DFT results

Crystal & Symmetry & Method & B0 [GPa] \\
\hline
MgBeSi2AsP3 & P1 & r2SCAN & 85 \\